Crystal; Space group; Case; Theory; Remark; Result
ScNbAs₂; P-6m2; pressure: 7.5 GPa; PBEsol; -; volume change -5.264 %
CrWN₂; P6₃/mmc; -; PBE; doubtful; "unit-cell edge length a 2.832 Å; c lattice constant 10.78 Å; calculated density 11.70 g/cc; average distance from each atom to its closest neighbor 2.109 Å"
Pb₄SSeTe₂; Pm; -; r2SCAN; -; electron band mass 0.44 m_0
Co₂NiCu₂; R3m; biaxially strained by -1.5% in the (0001) plane; MACE-MPA-0 (machine-learned potential); -; volume 11.1 A^3/atom
MnCo2B; Pnma; -; SCAN; -; "density of states within about 0.4 eV of the Fermi energy 0.502 states/eV per atom; spin polarization near E_F -33.14 %; highest spin moment of any atom 3.150 μB"
InTlBi₂; P3m1; pressure: 3 GPa; RPBE; -; density of states within about 0.2 eV of the Fermi energy 0.063 states/eV per atom
Sr₂Cu₃InO₇; Pmmm; uniaxial strain ∥ [001]: +1%; PBE; -; "density of states within about 0.4 eV of the Fermi energy 0.258 states/eV per atom; E_strained − E_unstrained 0.497 meV atom⁻¹; uniaxial stress (+ tensile, − compressive) 1.303 GPa"
Mn₃Ge; P6₃/mmc; -; PBEsol; doubtful: it includes the strain energy of another functional's geometry; formation energy from the elements -0.05 eV atom⁻¹
ruthenium diselenide; Pnnm; -; GW (G0W0 from PBEsol); -; calculated minimum direct energy gap 1.089 eV
KMnSe₂; C2/c; -; PBE; -; net magnetization 0.00 Bohr magnetons per atom
Ni₄GeSi₃; P2₁/m; -; PBEsol; -; formation energy from the elements -0.53 eV atom⁻¹
Sc₂H₃P₃O₉; P6₃/m; -; PBEsol; -; calculated minimum direct energy gap 4.661 eV
Sn₂S₃Se; Cm; Cm configuration, 42% heteroatomic pairs; r2SCAN+rVV10; -; calculated E_g 1.20 eV
HfTiI₈; P2; -; PBE; doubtful; electron band mass 2.19 m_0
Ge₂Sc₂Se₂Te₃; Cm; -; optB88-vdW; -; electron band mass 0.74 m_0
InGa₂As₃; Imm2; biaxially strained by +0.5% in the (010) plane; GFN1-xTB (tight binding); -; volume 24.6 A^3/atom
Rb₃TaSe₄; I-42m; -; PW91; doubtful: it includes the strain energy of another functional's geometry; formation energy from the elements -1.10 eV atom⁻¹
NbMo₃Se₈; P-6m2; -; rev-vdW-DF2; -; formation energy from the elements -0.72 eV atom⁻¹
Pb₃HfZr₂O₉; Cmmm; -; PBE0@PBE; -; calculated E_g 4.17 eV
BaSrRu2O6; Amm2; -; PBEsol; -; first-shell Ru bond distance (max.) 2.040 Å
sidorenkite (Na₃MnCPO₇); -; uniaxial strain ∥ [010]: -0.8%; PBEsol; -; "highest spin moment of any atom 4.373 μB; E_strained − E_unstrained 0.266 meV atom⁻¹; uniaxial stress (+ tensile, − compressive) -0.693 GPa"
NbW₃; Cmmm; -; MACE-MPA-0 (machine-learned potential); -; volume 16.5 A^3/atom
In₂GaAlN₄; P3m1; biaxially strained by +1.5% in the (11-20) plane; HSE06@PBE; -; calculated E_g 1.33 eV
Ga₂AlP₂Sb; Imm2; same cell size and shape as Ga₂AlAs₂Sb; PBE; -; calculated minimum direct energy gap 0.270 eV